DFT results

Formula	Symmetry	System	Functional	Remark	Result
rhombohedral MgCdTeSe	R3m	-	r2SCAN	-	Kurtz–Perry effective second-harmonic generation coefficient dKP 15.4 pm/V; maximum SHG coefficient d for parallel pump and harmonic polarizations 26.9 pm/V; Miller's delta 0.144 pm/V
orthorhombic EuHgSnS4	Ama2	-	PBEsol+U	-	maximum thickness-shear-mode (TSM) coupling coefficient k² 1.4 %; maximum e31,f 0.34 C m⁻²; maximum energy harvesting figure of merit 0.92 GPa
BaP	P-62m	-	r2SCAN+rVV10 and r2SCAN	-	Fröhlich polaron constant α of conduction electrons 1.01; binding energy of the electron polaron 27 meV; polaron mass for electrons 0.48 m_e; mean longitudinal optical phonon energy 26 meV
orthorhombic BaLaON	Pca2_1	-	HSE06	-	optical permittivity ε_opt 4.53; index of refraction 2.13; birefringence Δn 0.083; sub-bandgap reflectance 0.130; electronic polarizability 12.1 Å³ per formula unit
orthorhombic La4SiO8	Pnma	-	r2SCAN	-	E_f -3.63 eV per atom
AgPN2	I-42d	at 600 K	r2SCAN	-	third- to second-order force ratio F3/F2 in percent at classical thermal displacements 19; four-phonon share of heat-carrying phonon scattering in per cent 26; percentage of lattice thermal conductivity from wave-like tunnelling 8
ε-VO(PO4)	Cc	-	r2SCAN	-	position of the strongest Raman peak 1010 cm-1; % of total integrated Raman intensity in the dominant peak 20; scattering efficiency of the most intense Raman band 630 ×10⁻⁹ per cm per sr; Raman scattering efficiency dS/dΩ summed over all modes 3200 ×10⁻⁹ per cm per sr; average electronic dielectric constant 4.25
rhombohedral HgInPSe	R3m	-	r2SCAN+rVV10	may be too low, without LO-TO splitting	max. phonon frequency 344 cm-1
monoclinic Ca3WO6	C2/m	holes in the valence band	r2SCAN + SOC	The holes are so heavy that they may hop rather than move in bands, which the calculation assumes	thermoelectric power at 600 K and a carrier density of 1e+18 cm⁻³ 865 uV/K; thermoelectric power at 600 K and a carrier density of 1e+19 cm⁻³ 666 uV/K; thermoelectric power at 600 K and a carrier density of 1e+20 cm⁻³ 468 uV/K; thermoelectric power at 600 K and a carrier density of 1e+21 cm⁻³ 269 uV/K
orthorhombic Ba4CaCu2O6(CO3)	Amm2	-	r2SCAN	Its Cu is formally divalent, but has no moment here. Opposed spins weren't tried, and may lie lower and have a far wider gap, so this state and its values may be false	elastic modulus c11 159 GPa; elastic modulus c12 42.8 GPa; elastic modulus c13 39.1 GPa; elastic modulus c22 179 GPa; elastic modulus c23 40.6 GPa; elastic modulus c33 155 GPa
MoO3	P63	at 600 K	r2SCAN	-	κph ∥ a 3.7 W m-1 K-1; lattice thermal conductivity along the b axis 3.7 W m-1 K-1; κL along c 4.4 W m-1 K-1
rhombohedral RbNdO2	R-3m	conduction-band electrons	r2SCAN + SOC	-	highest power factor normalised by the relaxation time at room temperature 11 ×10¹⁰ W/(m K² s); highest power factor normalised by the relaxation time at 600 K 30 ×10¹⁰ W/(m K² s); highest power factor normalised by the relaxation time at 900 K 56 ×10¹⁰ W/(m K² s)